| Formula | Symmetry | Functional | Electron count per formula unit in the interstitial region |
|---|---|---|---|
| Ga4 La5 Sc4 | No. 87 | DFT (r2SCAN) | 0.27 |
| La2 Ru1 Sr1 Y1 | No. 123 | DFT (r2SCAN) | 0.10 |
| Br3 K6 O1 | No. 167 | r²SCAN+rVV10 | 0.47 |
| Si1 Ti8 | No. 139 | DFT (r2SCAN) | 0.07 |
| Al1 Pd1 Y4 | No. 216 | DFT (r2SCAN) | 0.20 |
| Al5 Cu12 Y2 | No. 166 | DFT (r2SCAN) | 0.39 |
| Ir2Al8Si | C2/m | DFT (r2SCAN) | 0.51 |
| Ti3Cu4 | I4/mmm | DFT (r2SCAN) | 0.24 |
| Y8CoGa2 | C2/m | DFT (r2SCAN) | 0.19 |
| Zr13Bi3 | Amm2 | DFT (r2SCAN) | 0.20 |
| In3 Ru1 Y10 | No. 194 | DFT (r2SCAN) | 0.65 |
| Pb1 Y1 Zr2 | No. 63 | DFT (r2SCAN) | 0.06 |
| Rh1 Ti3 Zn2 | No. 99 | DFT (r2SCAN) | 0.20 |
| Sb1 Sc8 Te3 | No. 6 | DFT (r2SCAN) | 0.20 |
| Sc4CS | C2/m | DFT (r2SCAN) | 0.32 |
| Sc5 Ti1 | No. 65 | DFT (r2SCAN) | 0.31 |